Calculations on Nb3Te in Pm-3n with DFT-PBEsol yield a Poisson's ratio (Hill average) of 0.279, a longitudinal speed of sound in a polycrystal of 5.763 km/s, a transverse speed of sound in a polycrystal of 3.190 km/s and an elastic Debye temperature of 405.1 K.

Calculations on Sr2NiZnN in P4/mmm with DFT-PBEsol yield an elastic constant C33 of 218.3 GPa, an elastic constant C44 of 29.97 GPa, a Drude plasma energy (mean over directions) of 4.564 eV, a Drude plasma energy (in the basal plane) of 3.489 eV, a Drude plasma energy (along c) of 6.176 eV and a resistivity times mean free path, ρλ (mean over directions) of 12.14 10⁻¹⁶ Ω m².

With DFT-r2SCAN, we obtain for HfNi₂P₂ in P-3m1, trigonal (fixed TaNi₂P₂ cell) a density of states within about 0.2 eV of the Fermi level of 0.680 states/eV per atom, a Drude plasma energy (mean over directions) of 5.628 eV, a Drude plasma energy (in the basal plane) of 5.509 eV, a Drude plasma energy (along c) of 5.857 eV, a resistivity times mean free path, ρλ (mean over directions) of 8.069 10⁻¹⁶ Ω m² and a resistivity times mean free path, ρλ (in the basal plane) of 8.315 10⁻¹⁶ Ω m².

Calculations on Br₂IK in P6₃/mmc, hexagonal with DFT (LDA) yield a volume of 44 Å³ per atom.

Calculations on Co₂Ge₂ScZn in P-3m1, trigonal with DFT-PBEsol yield a lowest optical phonon at the zone centre (negative if imaginary) of 135.3 cm⁻¹, a resistivity from phonons at 300 K (in the basal plane) of 17.03 μΩ cm, a resistivity from phonons at 300 K (along c) of 33.70 μΩ cm, an electron-phonon coupling constant λ of 0.288 and an electrons' mean free path at 300 K of 6.398 nm.

With DFT-HSE06, we obtain for In2Ga2AlP5 in I-4m2 a calculated band gap of 2.2 eV.

Calculations on Ac₂Lu₂STe₅ in Cm, monoclinic with r2SCAN+D3(BJ)-ATM yield a hole mass (harmonic mean over directions) of 0.414 m_e and an energy of mixing from AcLuS3 and AcLuTe3 in the Cmcm structure of 52.61 meV/atom.

Calculations on Ru₃ScTa₂ in P4/mmm, tetragonal (fixed LaTa₂Ru₃ cell) with DFT-HSE06 yield a density of states within about 0.2 eV of the Fermi level of 0.531 states/eV per atom.

Calculations on AgGaSnY in Pmmm, orthorhombic with DFT-PBEsol yield a lowest optical phonon at the zone centre (negative if imaginary) of 66.79 cm⁻¹.

With optPBE-vdW, we obtain for InLu in P4/mmm, tetragonal a density of states within about 0.4 eV of the Fermi level of 0.750 states/eV per atom.

With DFT-r2SCAN, we obtain for Li3Ti3Ir3Sn2Si in Imm2 a mean distance from Si to its 8 nearest neighbours of 2.575 Å.

With DFT-r2SCAN, we obtain for InNiZr₂ in P4/mmm, tetragonal a mean Fermi velocity of 2.991 10⁵ m/s.